BiAgCa (space group P6₃mc, hexagonal) by r2SCAN => density 7.43 g/cm³, energy above competing phases -26 meV/atom, cohesive energy 3.06 eV/atom
double perovskite tricalcium tellurate by r2SCAN => density 4.40 g/cm³, energy above competing phases -72 meV/atom, cohesive energy 5.17 eV/atom
PtK₂At₆ (space group I4/mmm, tetragonal) by r2SCAN+rVV10 => density 7.00 g/cm³, energy above competing phases 28 meV/atom
PbSbTe (space group P3̄m1, trigonal) by r2SCAN => density 6.96 g/cm³, cohesive energy 2.77 eV/atom, states at Fermi level 0.039 per eV per atom
potassium lead tribromide (space group R3̄, rhombohedral) by r2SCAN+rVV10 => density 4.27 g/cm³, cohesive energy 3.09 eV/atom
CdZrB₂O₆ (space group R32, rhombohedral) by r2SCAN+rVV10 => density 4.85 g/cm³, cohesive energy 6.39 eV/atom
scandium orthoaluminate (space group R3c, rhombohedral) by r2SCAN => density 4.08 g/cm³, energy above competing phases 54 meV/atom, cohesive energy 6.76 eV/atom; vs experiment: ScAlO3 (perovskite, Pnma): density = 4.28 g/cm³
RhSCl (space group Pmmn, orthorhombic) by r2SCAN+rVV10 => density 4.80 g/cm³, cohesive energy 4.16 eV/atom, states at Fermi level 0.018 per eV per atom
NiCu6H2 (space group R-3m) by r2SCAN => density 8.71 g/cm³, energy above competing phases 30 meV/atom, cohesive energy 3.61 eV/atom, states at Fermi level 0.26 per eV per atom
ULa₂O₆ (space group Immm, orthorhombic) by r2SCAN => density 7.99 g/cm³, cohesive energy 7.05 eV/atom
Pt₂TeCl₂ (space group Ibam, orthorhombic) by r2SCAN+rVV10 => density 7.86 g/cm³, cohesive energy 3.97 eV/atom
PbGa₃Zn₂Sr₂Ba₃ (space group P6̄m2, hexagonal) by r2SCAN => density 5.64 g/cm³, cohesive energy 2.67 eV/atom, states at Fermi level 0.211 per eV per atom
ThBiTe (space group Cmcm, orthorhombic) by r2SCAN+rVV10 => density 9.51 g/cm³, energy above competing phases 23 meV/atom, cohesive energy 4.87 eV/atom, states at Fermi level 0.11 per eV per atom
Ni2ZrN2 (space group P-3m1) by r2SCAN => density 7.42 g/cm³, energy above competing phases 281 meV/atom, cohesive energy 5.48 eV/atom, states at Fermi level 0.32 per eV per atom
Al₄Si₂C₅ (space group R3̄m, rhombohedral) by r2SCAN => density 3.07 g/cm³, energy above competing phases 72 meV/atom, cohesive energy 5.80 eV/atom
post-perovskite aluminum(III) oxide by r2SCAN => density 4.14 g/cm³, energy above competing phases 293 meV/atom, cohesive energy 6.16 eV/atom; vs experiment: Al2O3 (corundum, R-3c): density = 4 g/cm³ (ruby); Al2O3 (phase not stated): cohesive energy = 6.428 eV per atom
Pt₃Pa (space group P6₃/mmc, hexagonal) by r2SCAN => density 18.84 g/cm³, energy above competing phases -77 meV/atom, cohesive energy 6.95 eV/atom, states at Fermi level 0.43 per eV per atom
Mg3Sb2 (space group P-3m1) by r2SCAN => density 4.01 g/cm³, energy above competing phases 21 meV/atom, cohesive energy 2.54 eV/atom; vs experiment: density = 3.99 g/cm³ (hexagonal, 298 K)
PtThSi (space group P6₃mc, hexagonal) by r2SCAN => density 11.82 g/cm³, cohesive energy 6.68 eV/atom, states at Fermi level 0.452 per eV per atom
Cs₂GeP₂ (space group Ibam, orthorhombic) by r2SCAN+rVV10 => density 3.96 g/cm³, energy above competing phases -29 meV/atom, cohesive energy 3.08 eV/atom
CoScN (space group P4/mmm) by PBEsol => density 5.53 g/cm³, states at Fermi level 0.60 per eV per atom
SnNaP (space group P6₃mc, hexagonal) by r2SCAN+rVV10 => density 3.80 g/cm³, energy above competing phases -40 meV/atom, cohesive energy 3.11 eV/atom
Zr₂N₂IBr (space group Ama2, orthorhombic) by r2SCAN+rVV10 => density 4.83 g/cm³, cohesive energy 5.86 eV/atom
FeOCl-type titanium nitride bromide by r2SCAN+rVV10 => density 4.31 g/cm³, cohesive energy 5.37 eV/atom